DFT results

- NH<sub>3</sub>* on Cl-precovered Rh(211), 5.6 Cl nm⁻², lateral cell area: 1.07 nm²: RPBE//rev-vdW-DF2 (remark: the same calculation in rev-vdW-DF2 missed its lab check on clean surfaces) adsorbate binding energy (negative = attractive) -0.78 eV, ΔΔE_ads vs. clean surface (positive = weaker binding) -0.07 eV
- HI(ads) on Ru(0001) at a preadsorbed DMBD coverage of 1.3 nm⁻², 1.59 nm² cell, dmbd: 2,3-dimethylbutadiene: r2SCAN+rVV10//rev-vdW-DF2 (remark: the same calculation in rev-vdW-DF2 missed its lab check on clean surfaces) adsorbate binding energy (negative = attractive) -0.84 eV
- octafluorocyclobutane adsorbed on bare Ta(110), adsorbed without dissociation, 0.81/nm²: rev-vdW-DF2 (remark: the same calculation in r2SCAN+rVV10 missed its lab check) electronic adsorption energy ΔE<sub>ads</sub>, exothermic negative -0.26 eV
- O3 adsorbed on bare tetragonal SrTiO3(001), SrO-ended, coverage 0.83 per nm², intact: r2SCAN+rVV10 (remark: the real surface's reconstruction is left out; at best metastable, as a reacted form is lower in r2SCAN+rVV10) electronic adsorption energy ΔE<sub>ads</sub>, exothermic negative -1.57 eV
- CH<sub>3</sub>C(CH<sub>2</sub>)NH<sub>2</sub>–NiSi(010) adsorption system (nickel/silicon surface termination, Miller indices in the b < a < c setting): rev-vdW-DF2 (remark: this method missed its lab check) adsorbate binding energy (negative = attractive) -2.41 eV, formation energy referenced to gas-phase CH<sub>4</sub>, NH<sub>3</sub> and H<sub>2</sub> 0.83 eV
- OH adsorbed on clean zinc-blende ZnS(110), adsorbed without dissociation, 0.82/nm²: HSE06-D3//r2SCAN+rVV10 (remark: the same calculation in r2SCAN+rVV10 missed its lab check; the program warned about an electronic state; the gap nearly closes, so it's sensitive to the cell and method) electronic adsorption energy ΔE<sub>ads</sub>, exothermic negative -0.76 eV
- SiH3CH3 adsorbed on Si-terminated TaSi2(10-12) precovered with 6.5 I per nm², 1.53 nm² cell: RPBE//rev-vdW-DF2 (remark: the same calculation in rev-vdW-DF2 missed its lab check on clean surfaces; the surface itself rearranges; an adsorbed state may be short-lived) adsorbate binding energy (negative = attractive) 0.11 eV
- TaCl5 adsorbed on Al-terminated Al3Ta(110) precovered with 7.2 CH3 per nm², 1.4 nm² cell: r2SCAN+rVV10//rev-vdW-DF2 (remark: the same calculation in rev-vdW-DF2 missed its lab check on clean surfaces; an adsorbed state may be short-lived; the layer has a lower arrangement that the search missed) adsorbate binding energy (negative = attractive) -0.64 eV
- C₆H₅NH₂ on a clean TaC(100) slab, adsorbed without dissociation, 0.78/nm²: rev-vdW-DF2 (remark: the same calculation in r2SCAN+rVV10 missed its lab check) electronic adsorption energy ΔE<sub>ads</sub>, exothermic negative -1.39 eV
- chd adsorbed on Mo(110) precovered with 5.3 I per nm², 1.12 nm² cell, chd: 1,3-cyclohexadiene: r2SCAN+rVV10//rev-vdW-DF2 (remark: the same calculation in rev-vdW-DF2 missed its lab check on clean surfaces; the layer rearranges into a higher form than its reference, and a lower one may exist) adsorbate binding energy (negative = attractive) -0.65 eV, ΔΔE_ads vs. clean surface (positive = weaker binding) 2.39 eV
- WF6 adsorbed on Si-terminated tetragonal WSi2(112) precovered with 18.5 W per nm², 1.24 nm² cell: RPBE//rev-vdW-DF2 (remark: the same calculation in rev-vdW-DF2 missed its lab check on clean surfaces; an adsorbed state may be short-lived; it may split as it lands; the layer is metastable) adsorbate binding energy (negative = attractive) -3.11 eV
- EtSH adsorbed on α-cristobalite SiO2(101) with 4.9 Si-H per nm², adsorbed without dissociation, 0.61/nm²: ωB97M-V//r2SCAN+rVV10 (remark: not checked against measurements) electronic adsorption energy ΔE<sub>ads</sub>, exothermic negative -0.35 eV
- N<sub>2</sub>O/Cl/Si<sub>0.5</sub>Ge<sub>0.5</sub>(100)-(2×1) with 1 ML Cl, i.e. one Cl per surface dimer atom, adsorbed without dissociation, 0.82/nm²: HSE06-D3//r2SCAN+rVV10 (remark: not checked against measurements; one random arrangement of the alloy; at best metastable, as a reacted form is lower in r2SCAN+rVV10) electronic adsorption energy ΔE<sub>ads</sub>, exothermic negative -0.17 eV
- BCl<sub>3</sub> on AlN(0001) terminated by a 3:1 mix of OH and H<sub>2</sub>O on the top Al atoms, adsorbed without dissociation, 1.00/nm²: rev-vdW-DF2//r2SCAN+rVV10 (remark: not checked against measurements; the slab has an unscreened polarization field; the surface is metastable, as it has a lower form; a bond of the surface opens) electronic adsorption energy ΔE<sub>ads</sub>, exothermic negative -1.78 eV
- TaCl<sub>5</sub> adsorbed on the bare (111) facet of Pd, adsorbed without dissociation, 0.95/nm²: r2SCAN+rVV10 (remark: this method missed its lab check) electronic adsorption energy ΔE<sub>ads</sub>, exothermic negative -2.92 eV
- Al(C<sub>2</sub>H<sub>5</sub>)<sub>3</sub> adsorbate on the CoAl(110) slab with mixed Al–Co termination and a pre-existing Cl adlayer of 4.4 atoms/nm², lateral cell area: 0.91 nm²: optB88-vdW//rev-vdW-DF2 (remark: the same calculation in rev-vdW-DF2 missed its lab check on clean surfaces; the layer rearranges into a higher form than its reference, and a lower one may exist; an adsorbed state may be short-lived; it may split as it lands) adsorbate binding energy (negative = attractive) -1.08 eV, ΔΔE_ads vs. clean surface (positive = weaker binding) 0.60 eV
- BCl3 adsorbed on GaAs(110), with one OH on each top Ga and one H on each top As, coverage 0.74 per nm², intact: RPBE-D3//r2SCAN+rVV10 (remark: not checked against measurements; the surface is metastable, as it has a lower form; at best metastable, as a reacted form is lower in r2SCAN+rVV10) electronic adsorption energy ΔE<sub>ads</sub>, exothermic negative -1.51 eV
- N2 adsorbed on Ir(111) precovered with 9.7 O per nm², 1.03 nm² cell: RPBE//rev-vdW-DF2 (remark: the same calculation in rev-vdW-DF2 missed its lab check on clean surfaces; the search may have missed a lower arrangement of the layer) adsorbate binding energy (negative = attractive) 0.07 eV
- N2 adsorbed on aminated monoclinic HfO2(001), with 3.8 bridging NH2 and 3.8 bridging OH per nm², coverage 0.95 per nm², intact: HSE06-D3//r2SCAN+rVV10 (remark: not checked against measurements; the surface is metastable, as it has a lower form) electronic adsorption energy ΔE<sub>ads</sub>, exothermic negative -0.21 eV
- SiH<sub>4</sub> adsorbed on Si-terminated CoSi<sub>2</sub>(111) carrying 2.7 preadsorbed C5H5 per nm², lateral cell area: 1.49 nm²: RPBE//rev-vdW-DF2 (remark: the same calculation in rev-vdW-DF2 missed its lab check on clean surfaces; the search may have missed a lower arrangement of the layer) adsorbate binding energy (negative = attractive) 0.12 eV
- SiH<sub>3</sub>F on Si-terminated HfSi(210) (b < c < a setting): rev-vdW-DF2 (remark: this method missed its lab check) adsorbate binding energy (negative = attractive) -1.41 eV, formation energy referenced to gas-phase HF, SiH<sub>4</sub> and H<sub>2</sub> -2.51 eV
- Co(iPr-amd)2 adsorbed on Co/Si-terminated CoSi(100) precovered with 2.6 CH3 per nm², 1.56 nm² cell, iPr-amd: N,N'-diisopropylacetamidinate: rev-vdW-DF2 (remark: this method missed its lab check on clean surfaces; a bond is so stretched that an adsorbate may be little more than its pieces) adsorbate binding energy (negative = attractive) -3.28 eV
- MgCp2 adsorbed on amorphous Al2O3 with 7.2 F per nm², adsorbed without dissociation, 0.90/nm²: RPBE-D3//r2SCAN+rVV10 (remark: not checked against measurements; partly dissociated, with a bond stretched by over 18%; one small patch, and a learned potential made the glass; the surface is metastable, as it has a lower form; a bond of the surface opens) electronic adsorption energy ΔE<sub>ads</sub>, exothermic negative -1.59 eV
- NO adsorbed on a bare MgO(100) slab, adsorbed without dissociation, 0.71/nm²: ωB97M-V//r2SCAN+rVV10 (remark: not checked against measurements) electronic adsorption energy ΔE<sub>ads</sub>, exothermic negative -0.12 eV
- RuCp2 adsorbed on GaN(10-10), with one F on each top Ga and one H on each top N, adsorbed without dissociation, 1.01/nm²: HSE06-D3//r2SCAN+rVV10 (remark: not checked against measurements; the gap nearly closes, so it's sensitive to the cell and method) electronic adsorption energy ΔE<sub>ads</sub>, exothermic negative -0.64 eV
- ZrCp2Cl2 adsorbed on Si-terminated ZrSi2(021) (axes c < a < b): r2SCAN+rVV10//rev-vdW-DF2 (remark: the same calculation in rev-vdW-DF2 missed its lab check) adsorbate binding energy (negative = attractive) -1.09 eV, reaction energy to form it from solid zirconium and gaseous CH<sub>4</sub>, HCl and H<sub>2</sub> 6.52 eV
- I adsorbed on the Si-terminated (112) surface of tetragonal MoSi<sub>2</sub> with 6.5 preadsorbed Br atoms per nm², lateral cell area: 1.24 nm²: rev-vdW-DF2 (remark: this method missed its lab check on clean surfaces; the surface itself rearranges; the layer has a lower arrangement that the search missed) adsorbate binding energy (negative = attractive) -2.26 eV, ΔΔE_ads vs. clean surface (positive = weaker binding) 0.45 eV
- ZrCl<sub>3</sub>* on Al-terminated D0₂₃ (tI16) ZrAl<sub>3</sub>(110): rev-vdW-DF2 (remark: this method missed its lab check) adsorbate binding energy (negative = attractive) -2.95 eV, E<sub>f</sub> [reference phases: Zr(s), HCl(g), H<sub>2</sub>(g)] -5.64 eV
- CHCOH adsorbed on Al/Ru-terminated RuAl(110): rev-vdW-DF2 (remark: this method missed its lab check) adsorbate binding energy (negative = attractive) -3.42 eV, formation energy referenced to gas-phase CH<sub>4</sub>, H<sub>2</sub>O and H<sub>2</sub> 2.08 eV
- Ni(PF<sub>3</sub>)<sub>4</sub> adsorbed on (110)-oriented, Al/Ni-terminated NiAl after prior adsorption of 1.8 PF<sub>3</sub> per nm², lateral cell area: 1.64 nm²: r2SCAN+rVV10//rev-vdW-DF2 (remark: the same calculation in rev-vdW-DF2 missed its lab check on clean surfaces) adsorbate binding energy (negative = attractive) -0.67 eV, ΔΔE_ads vs. clean surface (positive = weaker binding) -0.15 eV
- NF3 adsorbed on a free monolayer of WS2, coverage 0.72 per nm², intact: RPBE-D3//r2SCAN+rVV10 (remark: not checked against measurements) electronic adsorption energy ΔE<sub>ads</sub>, exothermic negative -0.12 eV
- Si2H6 adsorbed on Si-terminated IrSi(011) (axes b < a < c) precovered with 2.5 CH2CHCH2 per nm², lateral cell area: 1.57 nm²: optB88-vdW//rev-vdW-DF2 (remark: the same calculation in rev-vdW-DF2 missed its lab check on clean surfaces; it may split as it lands) adsorbate binding energy (negative = attractive) -0.47 eV